DFT results

Compound & Symmetry & System & Method & Remark & Result \\
\hline
vacancy-compensated antipolar Pbca-Hf$_{0.5}$Zr$_{0.5}$O$_2$ (6.25 cation% Gd, 3.12 cation% Ce, 1.56% of O sites vacant) & - & stress-free, one quasi-random Zr15Hf14Gd2CeO63 cell & r²SCAN+rVV10 & - & volume per cation 33.95 Å³ \\
C at the Σ11 (113)[1-10] symmetric tilt grain boundary in bcc Mo & - & 1.01 solute atoms per nm² & DFT (r2SCAN) & this method missed its lab check & solute segregation energy from its most stable site in bulk Mo to the most favourable segregation site (negative for exothermic segregation) -3.07 eV \\
tetragonal rutile SnO$_2$ & - & N$_{O}$ center, charge +2, spin 1/2, about C1 symmetry, nucleus: Sn with 6 O at 2.04 to 2.09 Å, 4.31 Å from the atom with the most spin & hybrid DFT (HSE06) & this charge is never the stable one; the isotropic part lacks core polarization & a$_{iso}$(¹¹⁹Sn) 20.8 MHz; A$_{dip}$(¹¹⁹Sn) (A∥ = A$_{iso}$ + 2A_dip) 0.50 MHz \\
GaN(11-20) surface without adsorbates & - & reaction In(CH3)3(g) → In(CH3)2* + CH3* (dissociative adsorption; In(CH3)2 goes to the N atom and CH3 to the Ga atom) at two bonded surface atoms (bare Ga and bare N), 1.14 nm² cell & transition-state theory on HSE06-D3(BJ)//r²SCAN+rVV10 & r2SCAN+rVV10 missed its lab check on barriers; a lower path may exist & log10 k (s⁻¹) for barrier crossing from the adsorbed state, 700 °C 11.7; log10 k (s⁻¹) for barrier crossing from the adsorbed state, 900 °C 12.0; log10 k (s⁻¹) for barrier crossing from the adsorbed state, 1100 °C 12.2 \\
Cu & Fm-3m & in shear on (001) along [100], other stresses relaxed & RPBE & - & true (Cauchy) shear stress when sheared by 1.4% 0.99 GPa; true (Cauchy) shear stress when sheared by 3.5% 2.41 GPa; true (Cauchy) shear stress when sheared by 7% 4.37 GPa; true (Cauchy) shear stress when sheared by 8.8% 5.05 GPa; true (Cauchy) shear stress when sheared by 10.5% 5.49 GPa; true (Cauchy) shear stress when sheared by 11.3% 5.52 GPa \\
layer of surface-bound N(CH$_3$)$_2$ on a (110) slab of tetragonal MoSi$_2$ terminated by both Mo and Si atoms & - & 1.25 nm² cell & r²SCAN+rVV10//rev-vdW-DF2 & not checked against measurements; a forced packing, past saturation & mean energy of formation per adspecies at a surface density of 6.4 nm⁻², relative to CH$_4$(g), NH$_3$(g) and H$_2$(g) 2.23 eV \\
W(110) (clean surface) & - & reaction [C4H7O]* + Hf(OtBu)4 → OtBu* + [C4H7O]Hf(OtBu)3* (Hf(OtBu)4 = tetrakis(tert-butoxo)hafnium) at a full inhibitor layer of butanal (bound by butanal → C4H7O* + ½ H2; 4.0 per nm²), less one molecule per cell,, 1.48 nm² cell & optB88-vdW//r²SCAN+rVV10 & not checked against measurements; from a constrained structure, not a true saddle & TS energy relative to separated reactants 1.78 eV; activation barrier relative to the adsorbed state 3.23 eV \\
aqueous cleavage of the Si-H bond of Si(OH)-H on an edge of a ten-atom cage cut from silicon and capped with H, as on a (100) face (a cluster model of silicon) by F⁻ & - & 3 further explicit waters, etchant at 1 mol/L, associative path & ωB97M-V/SMD//B3LYP-D4 & this method missed its lab check; no saddle was found, so a constrained structure stands in for it & relative electronic energy of TS1 (Si–F bond forming, separated reactants = 0) -15.4 kJ/mol \\
gas-phase addition Mo((CH3)3CN)2(N(CH3)2)2 + H2O → Mo((CH3)3CNH)((CH3)3CN)(N(CH3)2)2(OH) & - & - & PBE0-D3(BJ)//ωB97X-D3(BJ) & not checked against measurements & Δ‡H at 298 K (singlet PES, referenced to separated reactants) 41.8 kJ/mol \\
one H substituting for O in amorphous In-Ga-Zn oxide (In:Ga:Zn = 5:1:6) & - & charge -1, with H bonded to Zn at 1.54 Å, In at 2.03 Å, and 2.34 Å from the nearest O & DFT (r2SCAN) & a learned potential made the glass; this method's wavenumbers just missed their lab check & highest harmonic vibrational frequency of H 1904 cm-1; Q$_B$(H) -0.40 e \\
*SiH$_3$OCH$_3$ → *CH$_3$O + *SiH$_3$ on the Si-terminated (10-12) facet of NbSi$_2$ & - & - & harmonic transition-state theory on rev-vdW-DF2 & this method missed its lab check on barriers; the barrier may be too low, as DFT didn't follow the whole path & log10 of the forward rate constant in s⁻¹ at 200 °C 10.8; log10 of the forward rate constant in s⁻¹ at 300 °C 11.3; log10 of the forward rate constant in s⁻¹ at 400 °C 11.6; 300 °C reverse rate constant per site at unit coverages, log10(k/s⁻¹) 6.4; log10 of the fraction of gas-phase collisions with the surface that lead to reaction at 300 °C 0.0 \\
Ti$_2$N & P4$_2$/mnm & diffusion of interstitial hydrogen & RPBE on rescaled r²SCAN geometries & not checked against measurements & activation barrier for 3D migration neglecting zero-point vibrational energy 0.88 eV; migration energy E$_m$ for three-dimensional diffusion including r2SCAN ZPE 0.90 eV \\